First-principles data

O vacancy with added H and F near the interface of SiO2 on Si0.75Ge0.25(001) strained to Si, 0.3 Å from interface 1 on the Si0.75Ge0.25 side / r2SCAN meta-GGA (remark: one site in one model; not checked against measurements) / passivation reaction energy (negative if exothermic) exchanging atoms with H2 molecules and F2 molecules (Fermi level at mid-gap of Si0.75Ge0.25) -4.48 eV / passivation reaction energy (negative if exothermic) from HF (Fermi level at mid-gap of Si0.75Ge0.25) -1.66 eV
O vacancy with added H and F near the interface of amorphous Al2O3 on β-Ga2O3(-201), 1.1 Å into β-Ga2O3 from interface 1 / r2SCAN meta-GGA (remark: one site in one model; its depth differs with its charge; not checked against measurements) / passivation reaction energy (negative if exothermic) exchanging atoms with H2 molecules and F2 molecules (Fermi level at mid-gap of β-Ga2O3) -5.54 eV / passivation reaction energy (negative if exothermic) from HF (Fermi level at mid-gap of β-Ga2O3) -2.73 eV